| Compound | Symmetry | Case | Method | Remark | Result |
|---|---|---|---|---|---|
| Nb$_{2}$S$_{8}$VW | Pmm2, orthorhombic | neutral sulfur vacancy (Vac$_{S}$) (site 1 of 4), 24-atom supercell | r²SCAN+D3(BJ) | - | N(E) within ~0.4 eV of E$_{F}$ 0.478 states/eV per atom |
| Se$_{4}$SiY$_{5}$ | I4/m, tetragonal | (100) surface plane, t$_{film}$ = 9.0 Å | PBEsol | - | vacuum work function 2.85 eV |
| Cd2OSe | Pnma | (100) surface, 9.0 Å film | PBEsol+D3 | - | ionization potential (IP) 4.91 eV |
| BaO$_{8}$P$_{2}$Th | C2/c, monoclinic | tin substitutional on phosphorus (Sn$_{P}$), substituted fraction x = 1/8 | optPBE-vdW | - | total magnetic moment per cell 1 μB; largest on-site spin moment 0.587 μB |
| Te$_{3}$Ti$_{2}$ | C2/m, monoclinic | (010) surface plane, t$_{film}$ = 3.7 Å | TM | - | CBM depth below vacuum 4.57 eV |
| CuPd$_{3}$Zn | Cmcm, orthorhombic | (001) surface plane, t$_{film}$ = 8.1 Å | PBEsol+DMFT | - | largest persistent d-electron local moment in the paramagnet 0.014 μB; largest instantaneous d-electron local moment 0.521 μB |
| S$_{2}$Se$_{6}$SnTiZr$_{2}$ | P1, triclinic | - | r²SCAN+D3(BJ) | doubtful: it includes the strain energy of another functional's geometry | E$_{f}$ -1.21 eV atom⁻¹ |
| Ba$_{2}$GaPt | R3m, rhombohedral | neutral gallium vacancy (V$_{Ga}$), 28-atom supercell | r²SCAN | - | average outward displacement of the defect's nearest neighbors 0.312 Å; largest displacement magnitude among host-lattice atoms 0.313 Å |
| Ag$_{4}$Al$_{3}$ | C2/m, monoclinic | (110) surface plane, t$_{film}$ = 8.3 Å | r²SCAN | - | vacuum work function 4.30 eV |
| thortveitite-type scandium digermanate | - | copper substitutional on germanium (Cu$_{Ge}$), with 16.7% copper | DD-r²SCANH | - | theoretical largest energy gap near the Fermi level 3.606 eV; theoretical E$_{LUMO}$ − E$_{HOMO}$ 3.337 eV; total magnetic moment per cell 1 μB; largest on-site spin moment 0.401 μB |
| N$_{6}$NbTi$_{3}$Zr$_{2}$ | P3m1, trigonal | - | PBEsol | - | N(E) within ~0.4 eV of E$_{F}$ 0.392 states/eV per atom |
| Ga$_{2}$In$_{2}$S$_{3}$Te | P3m1, trigonal | - | r²SCAN+D3(BJ) | - | lattice constant a 3.855 Å; c-axis length 16.29 Å |